Calculated properties

Calculations on the point defect Sc_Ti in anatase titanium dioxide (net spin moment: 1 μB for charge 0, 0 μB for charge -1) with HSE06 (remark: the same atoms are lower as another defect; the host also self-traps holes; such energies were too low in their lab check) yield an E_opt (vertical), hole photoionization to the valence band from charge 0 of 2.28 eV. With r2SCAN, we obtain for diffusion of the interstitial H along the (101)[010] symmetric tilt grain boundary in θ-CuAl2 (remark: not checked against measurements; a lower structure of the clean boundary exists) a segregation energy of the defect from the CuAl2 lattice interior (negative = trapped at the boundary) of -0.13 eV. With optB88-vdW//rev-vdW-DF2, we obtain for the reaction Rh(C2H4)2(acac)* → Rh(C2H4)2* + acac* on Rh(211) precovered with 5.6 Al per nm² (1.78 nm² cell, acac: acetylacetonate) (remark: the same calculation in rev-vdW-DF2 missed its lab check on clean surfaces' barriers; it may split as it lands) a forward barrier Ea,fwd, referenced to the adsorbed reactant of 0.17 eV. Calculations on an ordered monolayer of the amine C4H11N (R-NH2 → RNH2*, R = butyl) on bare (111)-oriented aluminum surface (areal density 3.63 nm⁻², 1-molecule supercell) with optB88-vdW on rev-vdW-DF2 geometries (remark: this kind of calculation missed its lab check; such changes were mostly too negative; noisy by about 0.05 eV; a thicker slab binds a little more weakly) yield a change in work function after coating (Δφ) of -2.38 eV. With transition-state theory on HSE06-D3(BJ)//r2SCAN+rVV10, we obtain for the reaction H2 → H* + H* (dissociative adsorption) on bare AlN film surface, (10-10) orientation (0.93 nm² supercell) (remark: r2SCAN+rVV10 missed its lab check on barriers) a log10 of the number of barrier crossings per second per free site from the gas at 1 Torr, 400 °C of 5.2. With r2SCAN+rVV10, we obtain for the reaction SiH4(g) + NH2* → NH(SiH3)* + H2(g) (exchange with a surface group; the molecule's Si atom gives one of its own H atoms to the leaving group, and takes the surface's) at a surface Ga atom on otherwise adsorbate-free GaN(10-10) surface (H on an adjacent N, 1.32 nm² surface cell) (remark: not checked against measurements; other bonds change too; the reference surface relaxed to a lower form; the surface rearranged as it relaxed) a reaction energy from separated reactants to separated products of -1.45 eV, an E(adsorbed products) − E(separated reactants), before desorption of -1.55 eV and a desorption energy of the gaseous product of 0.09 eV. Calculations on a Zn atom (bonded to 4 O; 3.85 Å from the defect) at an O vacancy (charge 0; the missing O was bonded to 3 Ga; nearest metals Ga at 1.4 Å, Ga at 1.5 Å, Ga at 2.8 Å, Ga at 3.4 Å and Ga at 3.6 Å) in amorphous Ga-Zn oxide (Ga:Zn = 2:1) with r2SCAN (remark: such values missed their lab check; a learned potential made the glass; includes a lasting rearrangement of the glass) yield a QCC C_Q for Zn-67 of 13.1 MHz and an electric-field-gradient (EFG) asymmetry η of 0.38. Calculations on the Ge_Al-Mg_Al complex in α-alumina (charge -1, spin 1/2, about C3 symmetry, nucleus: Mg with 6 O at 1.95 to 2.11 Å, part of the defect, 2.72 Å from the atom with the most spin) with HSE06 (remark: this charge is never the stable one) yield an e²qQ/h for ²⁵Mg of 5.47 MHz, an EFG asymmetry (Vxx − Vyy)/Vzz of 0.00 and a spin-up minus spin-down electron count in the atom's Voronoi cell of -0.001 electrons. Calculations on the reaction O-GeF3* + H2O → O-GeF2(OH)* + HF (co-reactant's ligand exchange; following O-H* + GeF4 → O-GeF3* + HF; the grafted Ge is bonded to one O of the surface) on α-cristobalite SiO2(101) at a hydroxyl coverage of 4.9 nm⁻² (one OH per silanol Si) (cell area 1.63 nm²) with HSE06-D3(BJ)//r2SCAN+rVV10 with a CCSD(T) cluster correction (remark: r2SCAN+rVV10 missed its lab check on barriers; a higher saddle may lie on the way) yield an Ea (from the adsorbed state) of 0.53 eV, a ΔE‡ relative to separated reactants of -0.09 eV, a reverse barrier from the adsorbed products of 0.57 eV and an overall barrier for reaction and desorption, taken as the largest uphill energy difference from any earlier to any later state of 0.61 eV. With HISS, we obtain for interstitial Si near the interface of SiO2 on Si(001) (model 3) (4.2 Å into the amorphous SiO2 from interface 1, bonded to 4 O at charge +2, bonded to 3 O + 1 Si at charge 0, Fermi level at the VBM of Si, against Si) (remark: one site in one model; the defect moves or rebonds away from this site; not checked against measurements) an E^f (q = +2) of 3.66 eV, an E^f (q = +1) of 3.06 eV and an E^f (q = 0) of 3.36 eV. Calculations on O vacancy near the amorphous La2O3/amorphous SiO2 interface (site in the amorphous La2O3 film, 0.8 Å off interface 2, bonds to 3 lanthanum and 1 silicon) with HSE06 (remark: one site in one model; the defect moves or rebonds away from this site) yield a net spin magnetic moment in charge state +1 of 1 Bohr magnetons, a shortest distance between neighboring atoms across the vacancy, Si-La, charge state +1 of 3.39 Å and a Hirshfeld spin population of the most spin-polarized atom, La, charge state +1 of 0.30 Bohr magnetons. With r2SCAN, we obtain for Ir diffusing interstitially in vanadium nitride (space group P-6m2, no. 187) a Bader charge on Ir at the saddle point of -0.05 e, a magnetic moment of Ir at the transition state of 0 Bohr magnetons, a defect relaxation volume in the saddle-point configuration of 25.1 Å^3, a closest Ir-N contact in the saddle-point configuration of 1.81 Å and a closest Ir-V contact in the saddle-point configuration of 2.12 Å. With HSE06, we obtain for the point defect K_Mo in 3R-molybdenum disulfide (space group R3m, no. 160) (remark: a charge may not be stable; a further charge may be stable) a lowest stable charge state of -3 e. Calculations on the O vacancy in TiN(001)/m-ZrO2(010)/TiN(001) (site in the monoclinic-phase ZrO2 film with 3 Zr bonds, 9.9 Å from the electrode's outermost plane at interface 2, 9.2×10¹³ cm⁻²) with LAK (remark: one site in one model; not checked against measurements) yield a scavenging energy to move this site's O into the electrode (negative if favourable) (on an inner site of the electrode's N in its middle plane, which is pushed towards the interface or into it) of 8.01 eV. With RPBE on rescaled r2SCAN geometries, we obtain for interstitial C in TiAlN2 (space group I41/amd) (most stable site, C taken from diamond) (remark: not checked against measurements) a solution energy without ZPE correction of 4.36 eV. Calculations on Si–Si oxidation in Si(OH)3–SiH2SiH3 (Si cluster model) by CH3COOOH(aq) (1 M etchant, +3 explicit H2O, multi-step oxidation) with B3LYP-D4/C-PCM (remark: this method missed its lab check) yield an increase in Gibbs energy at 25 °C across the pair of points setting the barrier in ωB97M-V of 56.9 kJ mol⁻¹. With r2SCAN, we obtain for one C atom captured by the Ta monovacancy in tantalum diboride (space group P6/mmm, no. 191) (C coordinated to 3 B, host B in off-lattice positions) (remark: the real crystal is probably full of vacancies, unlike this ideal one) a C Bader charge of -2.40 e and a V_Bader(C) of 11.3 Å^3. With r2SCAN+rVV10, we obtain for the ligand transfer F* + B(OCH3)3 → OCH3* + BF(OCH3)2, which hands OCH3 to a top Zn atom (originally bonded to 4 F and 1 O) on fluorinated wurtzite ZnO(10-10), with 11.9 F per nm² (1.34 nm² cell) (remark: the surface is metastable, as it has a lower form) a Bader charge of the reacting F atom at the transition state of -0.86 e, a Bader charge of the reacting B atom at the transition state of 2.44 e and a Bader charge of the reacting O atom at the transition state of -1.19 e. Calculations on Si–Si bond cleavage in the silicon cluster model SiH(OH)2-SiH3 by HF2⁻ in the presence of NH4⁺ in aqueous solution (1 M pre-complexed etchant, +3 explicit H2O, associative route) with PBE0-D3(BJ)/SMD//B3LYP-D4 (remark: this method missed its lab check; in ωB97M-V/SMD it lies below a neighboring minimum, so is no barrier from that side) yield a TS3 Gibbs energy vs. free reactants (3 H transfers, 25 °C) of 33.6 kJ mol⁻¹. Calculations on As on Pb's site in galena (PbS) (space group Fm-3m) with DD-RSH-CAM + a hydrogenic model with r2SCAN's band mass (remark: spin-orbit coupling matters here, and is left out; this method missed its lab check) yield a (+1/0) donor level above the valence band of 0.59 eV and a (+1/0) donor level below the conduction band of 0.00 eV. Calculations on substitutional C at the S site in a freestanding 2H-WS2 monolayer under a compressive biaxial strain of 2% with r2SCAN+rVV10 with spin–orbit coupling (remark: such values missed their lab check) yield a (0/-1) acceptor level above the valence band of 0.91 eV, a (0/-1) acceptor level below the conduction band of 0.85 eV, an absolute (0/-1) transition level (vacuum level = 0) of -4.74 eV, a (-1/-2) double acceptor level above the valence band of 2.41 eV, a (-1/-2) double acceptor level below the conduction band of -0.65 eV and an absolute (-1/-2) transition level (vacuum level = 0) of -3.24 eV. With r2SCAN+rVV10, we obtain for a surface O atom (bonded to 3 Zr, and to Hf of the adsorbate; 1.0 Å below the adsorbate-free surface's top heavy atom) beside intact adsorbed Hf(OMe)4 on hydroxylated monoclinic ZrO2(-111), with 4.5 bridging OH per nm² (coverage 0.75 per nm²) (remark: a bond of the surface opens) a shortest O–Zr bond of 2.20 Å, a longest O–Zr bond length of 2.34 Å and a substrate–adsorbate bond distance d(O–Hf) of 2.13 Å. With r2SCAN with semicore states, we obtain for a Ga atom (bonded to 5 O at 1.84 to 2.08 Å) in amorphous mixed oxide of indium, gallium and zinc in the atomic proportions 1:4:1 (pristine structure from quench run 8) (remark: such values missed their lab check; a learned potential made the glass) a C_Q(⁷¹Ga) of -18.9 MHz. With r2SCAN with semicore states, we obtain for an O atom (bonded to 3 In and 1 Zn at 1.91 to 2.50 Å) in amorphous mixed oxide of indium, gallium and zinc in the atomic proportions 10:1:1 (pristine structure from quench run 7) (remark: such values missed their lab check; a learned potential made the glass) an electric quadrupole coupling constant C_Q of the O-17 nucleus of 2.00 MHz. With TASK on r2SCAN geometries, we obtain for 1.56 at.% Mg-substituted Ge (Fd-3m, impurity density 6.8×10²⁰ cm⁻³) (periodic arrangement of neutral dopant atoms, undoped bulk r2SCAN cell dimensions, without spin-orbit coupling, E_CBM evaluated at L) (remark: not checked against measurements) a dopant scattering strength for holes 0.38 eV from the band edge at scattering vector 0.55 Å⁻¹, as rms matrix element times cell volume of 170 eV Å³. Calculations on an In DB (neighbors: 2 P, 1 O) near the Al2O3/InP(001) interface (In-terminated InP) (0.4 Å into the InP from interface 2, the lower cation-terminated (001) face of InP against Al2O3, total charge 0, reaction: In• + HCl → In-Cl + H) with HSE06 (remark: one path at one site in one model; the dangling bond's spin starts on another atom; the released atom ends up bonded, not free; may include a change elsewhere in the stack; not checked against measurements) yield an Ea (forward) of 0.28 eV, a reverse barrier of 1.63 eV and a reaction energy ΔEr (EFS − EIS) of -1.35 eV. Calculations on a C atom (bonded to 2 H and 2 C; one of 2 alike) of intact adsorbed BuOH on bare (111)-oriented copper surface (coverage = 1.14/nm2) with PBEsol ΔSCF on r2SCAN+rVV10 geometries (remark: not checked against measurements; the hole is probably overscreened in this small cell) yield a core-level C 1s binding-energy shift (relative to C bonded to 2 H and 2 C in gaseous BuOH, a mean over 2 such atoms, after adding the adsorbate-free surface's work function) of -0.84 eV. With r2SCAN+rVV10//rev-vdW-DF2, we obtain for the surface reaction BH2N(C(CH3)(NCH3))(CH3)(ads) → Me-amd(ads) + BH2(ads) on Ru(10-15) (Me-amd: N,N'-dimethylacetamidinate) (remark: the same calculation in rev-vdW-DF2 missed its lab check; a lower, chelated state may have been missed) a forward barrier Ea,fwd, referenced to the adsorbed reactant of 0.80 eV. Calculations on the reaction PH2* → PH* + H* (decomposition of an adsorbed fragment; the group's H moves to a surface Si atom that is two bonds from its site) at the two atoms of one dimer (Si-PH2 and Si-H) on otherwise clean Si(001)-2×1 in which one C atom sits in the nearest like top site that has no bond to the site (2.36 nm² supercell) with r2SCAN+rVV10 (remark: this method missed its lab check on barriers; a bare dimer is flat rather than buckled in some state) yield an energy barrier of 0.90 eV and a reverse barrier of 0.72 eV. Calculations on TaCl5 adsorbed at the bare (110) facet of GaAs (molecularly adsorbed at 0.74 per nm²) with ωB97M-V//r2SCAN+rVV10 (remark: the same calculation in r2SCAN+rVV10 missed its lab check) yield an electronic adsorption energy ΔE_ads, exothermic negative of -1.64 eV. With HSE06 on r2SCAN geometries, we obtain for a Ga atom (bonded to 5 O; to 4 O without the defect; 3.25 Å from the defect) at an O vacancy with one H 4.0 Å away (charge -1; as H on metal; the missing O was bonded to 2 In and 2 Zn; the metals nearest to the vacant site are In at 1.3 Å, In at 1.7 Å, In at 2.8 Å, Zn at 3.8 Å and Ga at 3.8 Å) in amorphous In-Ga-Zn oxide (In:Ga:Zn = 3:1:2) (remark: such values missed their lab check; a learned potential made the glass; metals trap two of the electrons, and in HSE06 such forms are almost never as stable as charge +1) a C_Q(⁷¹Ga) of -16.2 MHz. With HSE06, we obtain for the B_Mg-Na_Mg complex in periclase (magnesium oxide) (charge +1, spin 1/2, about C1 symmetry, nucleus: Na with 6 O at 2.20 to 2.28 Å, part of the defect, 2.27 Å from the atom with the most spin) (remark: the isotropic part lacks core polarization) a smallest-magnitude principal value of the ²³Na hyperfine tensor of 2.57 MHz, a principal ²³Na hyperfine coupling constant (intermediate in magnitude) of -4.81 MHz and a largest-magnitude principal value of the ²³Na hyperfine tensor of -4.87 MHz.